formula  space group  case  experiment  functional  remark  result
YRb₃Sb₂O₆  P3̄m1, #164  -  -  r²SCAN  -  effective mass of holes in the a–b plane 1.1 m_e; c-axis hole effective mass 1.5 m_e
InPd₅Ba₁₂  Immm, #71  -  -  r²SCAN  -  Pd–Pd nearest-neighbor distance 2.79 Å; nearest-neighbour bond length d(Ba–Pd) 3.11 Å; nearest-neighbour bond length d(Ba–In) 3.99 Å
V2Rh6Ir  C2/m  -  -  r²SCAN  -  V-3d N(E_F) per eV per V atom 1.11; Rh-4d N(E_F) per eV per Rh atom 0.84; Ir-5d N(E_F) per eV per Ir atom 0.81
CoNbTi₂  P4/mmm, #123  -  -  r²SCAN  metallic, and in good metals electrons carry most of the heat  bulk modulus divided by modulus of rigidity 3.01; longitudinal sound velocity v_L 5.69 km/s; v_t 2.73 km/s; mean sound velocity v_m 3.07 km/s; characteristic Debye temperature Θ 367 K; minimum lattice contribution to the thermal conductivity 1.0 W m-1 K-1
Ga₅AgLa₆  Immm, #71  -  -  r²SCAN  -  nearest-neighbour bond length d(La–Ga) 3.25 Å; nearest-neighbour bond length d(La–Ag) 3.30 Å
CuHf₂P  P2₁/m, #11  -  -  r²SCAN  -  plasma energy 4.02 eV; Fermi velocity v_F (rms) 4.50 ×10⁵ m/s; bulk resistivity × electron mean free path 14.2 ×10⁻¹⁶ Ω m²; lowest Drude plasma frequency 2.49 eV; largest principal value of ω_p 5.62 eV; product of bulk resistivity and mean free path (ρ_0λ) along the optimal axis 7.15 ×10⁻¹⁶ Ω m²
IrHgTlF₆  P3̄1c, #163  -  -  HSE  -  calculated band gap E_g 2.33 eV
NbInSeS  P3m1, #156  -  -  r²SCAN  -  bulk elastic modulus 50 GPa
Au₂Rh₂Ba₅  Cmce, #64  -  -  r²SCAN  -  Rh–Rh nearest-neighbor distance 2.72 Å; nearest-neighbour bond length d(Ba–Rh) 3.19 Å; nearest-neighbour bond length d(Ba–Au) 3.38 Å
Ta₂Ge  Pnma, #62  -  Ta2Ge (phase not stated): band gap = 0 eV (a metal, no gap)  r²SCAN  -  calculated SOC-corrected band gap 0.00 eV
NbPuRbO₆  C2, #5  -  -  r2SCAN+U  -  absolute local spin moment on Pu including SOC 1.57 μB; net spin moment μ_S from a spin-orbit calculation 1.87 μB per formula unit
Pt2Ga5  C2/c  -  -  r²SCAN  -  N(E_F) including spin-orbit coupling 0.18 per eV per atom
Ga₆Rh₄Y  P6̄m2, #187  -  -  r²SCAN  -  mean Bader effective charge Q_B of Y 1.78 e; mean Bader effective charge Q_B of Rh -1.02 e; mean Bader effective charge Q_B of Ga 0.38 e
LaCoRhAs2  P4/nmm  -  -  r²SCAN  -  modulus of the cobalt nuclear quadrupole coupling e²Qq/h 38.9 MHz; highest Co NQR frequency 8.33 MHz; main component V_zz of the EFG tensor at Rh -3.92 ×10²¹ V/m²; quadrupole asymmetry parameter for rhodium 0.00
WIr3Ga2  P4/mmm  -  -  r²SCAN  -  elastic modulus c11 524 GPa; elastic modulus c12 131 GPa; elastic modulus c13 214 GPa; elastic modulus c33 331 GPa; elastic modulus c44 117 GPa; elastic modulus c66 101 GPa
W₁₄VTa  Cmmm, #65  -  -  r²SCAN  -  main component V_zz of the EFG tensor at Ta 1.36 ×10²¹ V/m²; quadrupole asymmetry parameter for tantalum 0.29; modulus of the tantalum nuclear quadrupole coupling e²Qq/h 104 MHz; highest Ta NQR frequency 22.2 MHz; main component V_zz of the EFG tensor at V -0.89 ×10²¹ V/m²; quadrupole asymmetry parameter for vanadium 0.62
Th₂FeLaN₅  I4/mcm, #140  -  -  r²SCAN  -  electron occupation of the 5d subshell per lanthanum atom 1.3; centre of gravity of the occupied La 5d states with respect to the Fermi energy -3.21 eV; electron occupation of the 4f subshell per lanthanum atom 0.2; centre of gravity of the occupied La 4f states with respect to the Fermi energy -2.19 eV; electron occupation of the 3d subshell per iron atom 6.0; centre of gravity of the occupied Fe 3d states with respect to the Fermi energy -4.44 eV
Tl₂KPO₄  Pmn2₁, #31  -  -  r2SCAN+rVV10  -  formation enthalpy -1.89 eV per atom
Mo₅W₇  C2/m, #12  -  -  r²SCAN  -  formation enthalpy 0.00 eV per atom
Cs5Cu3I2Cl6  Cmcm  -  -  r2SCAN+rVV10  -  Bader volume averaged over Cs sites 37.3 Å^3; Bader volume averaged over Cu sites 15.5 Å^3; Bader volume averaged over I sites 43.8 Å^3; Bader volume averaged over Cl sites 32.3 Å^3
Gd3CmZr4O14  R-3m  -  -  r²SCAN  -  formation enthalpy -3.73 eV per atom
SnTl₂TeO₆  P3̄1c, #163  -  -  r2SCAN+rVV10  -  mean Bader effective charge Q_B of Tl 0.77 e; mean Bader effective charge Q_B of Sn 2.56 e; mean Bader effective charge Q_B of Te 3.38 e; mean Bader effective charge Q_B of O -1.25 e
K₄Mo₂O₆S₂·3H₂O  C2/c, #15  -  -  r²SCAN  -  rigidity modulus 9.0 GPa; Young's modulus 24.0 GPa; transverse contraction ratio 0.33; crystallographic density D_x 2.48 g/cm³; bulk modulus 23.1 GPa; elastic anisotropy index Aᵁ 0.45
MoPr₂C₂  P4₂/mnm, #136  -  -  r²SCAN  -  real part of the dielectric function at 633 nm 3.3; imaginary dielectric function ε_2(633 nm) 15
AgCoRb₂H₆  P3̄m1, #164  -  -  r²SCAN  -  electron effective mass m* 1.00 m_e
Zn₄Cu₂Ca₃  C2/m, #12  -  -  r²SCAN  -  volume per atom 20.6 Å3/atom
InLa₂Si  Amm2, #38  -  -  r²SCAN  -  log-log slope of magnetic moment versus volume 0.13; bulk modulus 59.0 GPa
Sn₃GaPt₄La₂  P4̄m2, #115  -  -  r²SCAN  -  crystallographic density D_x 11.2 g/cm³
Zr₄SrSe₈  R3̄m, #166  -  -  r2SCAN+rVV10  metallic, and in good metals electrons carry most of the heat  electronic part of the thermal conductivity (WF law, r2SCAN, 300 K) 6.7 W m-1 K-1; bulk modulus divided by modulus of rigidity 1.46; longitudinal sound velocity v_L 3.84 km/s; v_t 2.30 km/s; mean sound velocity v_m 2.54 km/s; characteristic Debye temperature Θ 250 K; minimum lattice contribution to the thermal conductivity 0.51 W m-1 K-1
IrNiHf₄  I422, #97  193Ir Mössbauer spectrum  -  r²SCAN  -  isomeric shift of iridium referred to Ir metal 2.67 mm/s
Mg(ClO3)2·2H2O  P21/c  -  -  r2SCAN+rVV10  -  hole effective mass m_h* at 17° from [100] 2.8 m_e; b-axis hole effective mass 4.1 m_e; m_h* (17° from c*) 5.0 m_e
Mn6SiB2  Immm  -  -  r²SCAN  -  mean Bader effective charge Q_B of Mn 0.39 e; mean Bader effective charge Q_B of Si -0.60 e; mean Bader effective charge Q_B of B -0.87 e